First-principles data

Q: What does EAM (force field) give for NiAg2Cu4 in I4mm (-4.5% biaxial strain in the (001) plane)?
A: The strain energy E_s is 11.59 meV/atom and the ⟨σ_∥⟩ (tension positive) is -3.664 GPa.

Task: estimate the GGA-PBEsol result for Li4AlGa3O8 in P1 (+2.4% biaxial strain in the (001) plane, other dimensions held).
Answer: strain energy E_s 7.285 meV/atom and ⟨σ_∥⟩ (tension positive) 4.846 GPa

Task: estimate the r²SCAN result for CuPt-ordered InGaSb2 (-0.75% biaxial strain in the (0001) plane).
Answer: strain energy E_s 1.250 meV/atom and ⟨σ_∥⟩ (tension positive) -0.818 GPa

Task: estimate the PET-OMAD-S (machine-learned potential) result for SnSi3 in P3m1, No. 156 (+0.8% biaxial strain in the (0001) plane).
Answer: strain energy E_s 1.345 meV/atom and ⟨σ_∥⟩ (tension positive) 1.160 GPa

Task: estimate the GGA-PBEsol result for a nanosheet of Sn2PtS4Se2 (-1.6% biaxial strain in its plane).
Answer: strain energy E_s 5.796 meV/atom and average in-plane stress σ_2D (+ tensile, − compressive) -1.547 N/m

Task: estimate the PET-OMat-S (machine-learned potential) result for Pt2PdNiSi4 in Pm (+3.6% shear strain between [100] and [010]).
Answer: strain energy E_s 3.496 meV/atom and shear stress 2.143 GPa

Q: What does SevenNet-l3i5 (machine-learned potential) give for V2CO in R-3m, No. 166 (-4.5% biaxial strain in the (0001) plane, other dimensions held)?
A: The strain energy E_s is 54.94 meV/atom and the ⟨σ_∥⟩ (tension positive) is -19.54 GPa.

Task: estimate the GFN1-xTB (tight binding) result for Sn2Si3 in Cm, No. 8 (+2% biaxial strain in the (001) plane).
Answer: strain energy E_s 6.009 meV/atom and ⟨σ_∥⟩ (tension positive) 1.851 GPa

Q: What does GGA-PBE give for GeSc2Se2Te2 in Imm2, No. 44 (-1% uniaxial strain along [001])?
A: The strain energy E_s is 0.825 meV/atom and the uniaxial tensile stress (negative in compression) is -0.975 GPa.

Q: What does GFN1-xTB (tight binding) give for graphite (carbon) in P6_3/mmc, No. 194 (-0.8% biaxial strain in the (0001) plane)?
A: The strain energy E_s is 5.260 meV/atom and the ⟨σ_∥⟩ (tension positive) is -12.54 GPa.

Task: estimate the GFN1-xTB (tight binding) result for Ga3AlO6 in Cm, No. 8 (-2% uniaxial strain along [010]).
Answer: strain energy E_s 2.553 meV/atom and uniaxial tensile stress (negative in compression) -3.765 GPa

Q: What does GFN1-xTB (tight binding) give for a sheet of WZrS4 (+1% uniaxial strain in its plane, at right angles to a shortest lattice vector, other dimensions held)?
A: The strain energy E_s is 0.664 meV/atom and the uniaxial stress (tension positive) is 0.732 N/m.

Task: estimate the Stillinger-Weber (force field) result for Cd2SSe in P-4m2 (+3% biaxial strain in the (110) plane, other dimensions held).
Answer: strain energy E_s 18.80 meV/atom and ⟨σ_∥⟩ (tension positive) 3.630 GPa

Task: estimate the GFN1-xTB (tight binding) result for Ge5Si3 in P3m1, No. 156 (+3% biaxial strain in the (0001) plane, other dimensions held).
Answer: strain energy E_s 21.16 meV/atom and ⟨σ_∥⟩ (tension positive) 4.374 GPa

Q: What does PET-OMAD-S (machine-learned potential) give for Pt4Si3Ge in Pm (+3% biaxial strain in the (001) plane, other dimensions held)?
A: The strain energy E_s is 30.68 meV/atom and the ⟨σ_∥⟩ (tension positive) is 9.883 GPa.

Task: estimate the PBEsol+SOC result for BaSrTi2O6 (BST50) in R3m, No. 160 (-1% biaxial strain in the (0001) plane).
Answer: strain energy E_s 2.902 meV/atom and ⟨σ_∥⟩ (tension positive) -3.755 GPa